| Crystal | Space group | Case | Functional | Remark | Calculated band gap [eV] |
|---|---|---|---|---|---|
| MgCd2Zn4Te7 | R3m | at 4 GPa | LDA | - | 1.02 |
| Ba₃CaSn₂O₉ | No. 164 | (10-10)-plane biaxial strain: -3% | r2SCAN | - | 0.00 |
| AuSi₂ | No. 61 | shear strain of +3% between the [100] and [001] directions | mBJ | - | 0.00 |
| HfFeBC | P4/nmm | +4.5% biaxial strain in the (001) plane, other dimensions held | OFR2 | not the ground state | 0.00 |
| Hg₄Te₂SSe | No. 8 | using the Cd₄Te₂SSe cell parameters | HSE06 | - | 0.00 |
| Y4BSeS2 | Imma | Imma order with 62% unlike pairs | HSE06 | - | 0.00 |
| FePb₄ | No. 124 | - | PBEsol+SOC | - | 0.00 |
| PdNi2In | P4/mmm | - | PBEsol+DMFT | - | 0.00 |
| InAlSb2 | P63mc | on the lattice of GaAlSb2 | r2SCAN+D3(BJ) | - | 0.00 |
| Sc₄Ag₂HgAl | No. 166 | - | MS-PBEl | - | 0.00 |
| Rb2TaNbO6 | Imm2 | - | DD-r2SCANH | - | 4.47 |
| C₁₁H₆ClO₃P | No. 2 | P = 1.5 GPa | HSE06+D3(BJ) | - | 3.17 |
| Na₂H₄InO₄Br | No. 129 | - | HSE06 | - | 4.78 |
| Ga₂HfO₅ | No. 63 | - | revTPSS | - | 3.58 |
| Zr₂FeSi₃ | No. 194 | - | HSE06 | - | 0.00 |
| Ca₂Ni₄AgBi₃ | No. 115 | - | HISS | - | 0.00 |